First-principles data

formula & symmetry & case & theory & result \\
\hline
Bi$_{2}$OS$_{2}$ & No. 12 & at 300 K & r²SCAN+rVV10 & lattice thermal conductivity 2.3 W/mK; lattice contribution to thermal conductivity in the isotopically pure limit 2.3 W/mK; lattice thermal conductivity κ$_{L}$ for 100 nm grains 1.9 W/mK; phonon thermal diffusivity 1.4 mm²/s; isochoric volumetric heat capacity 1.61 MJ/(m³ K); C$_{v}$-weighted anharmonic phonon linewidth as % of frequency 4.1 \\
SrAgP & P63/mmc & at 600 K & r²SCAN & a-axis phonon thermal conductivity κ$_{ph}$ 1.8 W/mK; lattice thermal conductivity along the b axis 1.8 W/mK; κ$_{L}$ along c 1.5 W/mK \\
Rb6O2Se & P31m & at 300 K & r²SCAN+rVV10 & a-axis phonon thermal conductivity κ$_{ph}$ 0.88 W/mK; lattice thermal conductivity along the b axis 0.88 W/mK; κ$_{L}$ along c 0.43 W/mK \\
strontium terbium rhodium oxide Sr$_{3}$TbRhO$_{6}$ & No. 167 & at 600 K & r²SCAN & lattice thermal conductivity 2.7 W/mK; lattice contribution to thermal conductivity in the isotopically pure limit 2.7 W/mK; lattice thermal conductivity κ$_{L}$ for 100 nm grains 2.3 W/mK; phonon thermal diffusivity 1.0 mm²/s; isochoric volumetric heat capacity 2.76 MJ/(m³ K); C$_{v}$-weighted anharmonic phonon linewidth as % of frequency 4.0 \\
cotunnite-type SrH2 & Pnma & at 300 K & r²SCAN & lattice thermal conductivity 8.8 W/mK; lattice contribution to thermal conductivity in the isotopically pure limit 8.9 W/mK; lattice thermal conductivity κ$_{L}$ for 100 nm grains 6.2 W/mK; phonon thermal diffusivity 5.6 mm²/s; isochoric volumetric heat capacity 1.55 MJ/(m³ K); C$_{v}$-weighted anharmonic phonon linewidth as % of frequency 2.9 \\
Gd$_{2}$GeCl$_{2}$ & No. 164 & at 600 K & r²SCAN+rVV10 & lattice thermal conductivity 2.8 W/mK; lattice contribution to thermal conductivity in the isotopically pure limit 2.8 W/mK; lattice thermal conductivity κ$_{L}$ for 100 nm grains 2.2 W/mK; phonon thermal diffusivity 1.8 mm²/s; isochoric volumetric heat capacity 1.53 MJ/(m³ K); C$_{v}$-weighted anharmonic phonon linewidth as % of frequency 2.6 \\
AgCd2AlSe4 & I-42m & at 300 K & r²SCAN+rVV10 & lattice thermal conductivity 1.7 W/mK; lattice contribution to thermal conductivity in the isotopically pure limit 1.7 W/mK; lattice thermal conductivity κ$_{L}$ for 100 nm grains 0.95 W/mK; phonon thermal diffusivity 1.1 mm²/s; isochoric volumetric heat capacity 1.49 MJ/(m³ K); C$_{v}$-weighted anharmonic phonon linewidth as % of frequency 3.8 \\
MnFe(PO$_{4}$)$_{2}$ & No. 31 & at 300 K & r²SCAN+U & a-axis phonon thermal conductivity κ$_{ph}$ 5.0 W/mK; lattice thermal conductivity along the b axis 3.9 W/mK; κ$_{L}$ along c 4.5 W/mK \\